{"formula": "AgHg3O6Sb", "sg": "#167", "xc": "r2SCAN", "formation enthalpy [eV atom⁻¹]": -0.76}
{"formula": "Al5As3InP2Sb", "sg": "#25", "xc": "PET-OMAD-S (machine-learned potential)", "formation enthalpy [eV atom⁻¹]": -0.36}
{"formula": "C3Cr2Y2", "sg": "#12", "xc": "PBEsol", "formation enthalpy [eV atom⁻¹]": -0.39}
{"formula": "AlBGa6P4Sb4", "sg": "#8", "xc": "PBEsol", "formation enthalpy [eV atom⁻¹]": -0.12}
{"formula": "Hf2Se8TaZr", "sg": "#6", "xc": "rev-vdW-DF2", "formation enthalpy [eV atom⁻¹]": -1.20}
{"formula": "Sc2In2TeSe3", "sg": "R3m", "xc": "MACE-MPA-0 (machine-learned potential)", "formation enthalpy [eV atom⁻¹]": -1.10}
{"formula": "CuBiSF2", "sg": "Cmcm", "xc": "mBEEF", "formation enthalpy [eV atom⁻¹]": -1.40}
{"formula": "IrMn5", "sg": "#189", "xc": "PBEsol", "formation enthalpy [eV atom⁻¹]": -0.13}
{"formula": "IrNi2Pd3", "sg": "#38", "xc": "PET-OMat-S (machine-learned potential)", "formation enthalpy [eV atom⁻¹]": 0.10}
{"formula": "V4W5", "sg": "#12", "xc": "PBEsol", "formation enthalpy [eV atom⁻¹]": -0.09}
{"formula": "C3Ta2TiV3", "sg": "#156", "xc": "optB88-vdW", "remark": "doubtful: it includes the strain energy of another functional's geometry", "formation enthalpy [eV atom⁻¹]": -0.58}
{"formula": "Ga8P4AsNSb2", "sg": "Cm", "xc": "PBEsol", "formation enthalpy [eV atom⁻¹]": -0.19}
{"formula": "tetragonal AgCl2Cs", "xc": "PBEsol", "formation enthalpy [eV atom⁻¹]": -1.26}
{"formula": "YFe2BSi", "sg": "I4mm", "xc": "PBEsol", "remark": "doubtful: it relaxed to a cell whose proportions differ from the given one's by over 8%", "formation enthalpy [eV atom⁻¹]": -0.57}
{"formula": "C2Y3", "sg": "#166", "xc": "SevenNet-l3i5 (machine-learned potential)", "formation enthalpy [eV atom⁻¹]": -0.31}
{"formula": "HfPtSe6Sn", "sg": "#146", "xc": "HSE06+D3(BJ)", "remark": "doubtful: it includes the strain energy of another functional's geometry", "formation enthalpy [eV atom⁻¹]": -0.73}
{"formula": "AgO4Ru", "sg": "#2", "xc": "HSE06", "remark": "doubtful: it includes the strain energy of another functional's geometry", "formation enthalpy [eV atom⁻¹]": -0.34}
{"formula": "HfTa2NbC4", "sg": "R3m", "xc": "PET-OMAD-S (machine-learned potential)", "formation enthalpy [eV atom⁻¹]": -0.79}
{"formula": "Ni2BiS", "sg": "Pmma", "case": "sheet, 1 layer", "xc": "r2SCAN+rVV10", "formation enthalpy [eV atom⁻¹]": -0.20}
{"formula": "SSeSn2", "sg": "#26", "xc": "rev-vdW-DF2", "formation enthalpy [eV atom⁻¹]": -0.53}
{"formula": "Au6LuY", "sg": "#25", "xc": "PBEsol", "formation enthalpy [eV atom⁻¹]": -0.72}
{"formula": "Li2HgHF6", "sg": "C2/m", "xc": "r2SCAN", "formation enthalpy [eV atom⁻¹]": -2.11}
{"formula": "HfS4Se4Sn3", "sg": "#8", "xc": "TM", "remark": "doubtful: it includes the strain energy of another functional's geometry", "formation enthalpy [eV atom⁻¹]": -0.72}
{"formula": "Ta6Al7", "sg": "R-3m", "xc": "PET-OMat-S (machine-learned potential)", "formation enthalpy [eV atom⁻¹]": -0.25}